DFT results

amorphous In-Ga-O with In:Ga = 1:2, O atom (bonded to 3 In; 3.11 Å from the defect) at an O vacancy (charge 0; the missing O was bonded to 1 In and 2 Ga; nearest metals Ga at 1.5 Å, In at 1.9 Å, Ga at 2.4 Å, In at 3.2 Å and Ga at 3.6 Å); LAK on r²SCAN geometries (remark: such values missed their lab check; a learned potential made the glass); C_Q(¹⁷O): 3.79 MHz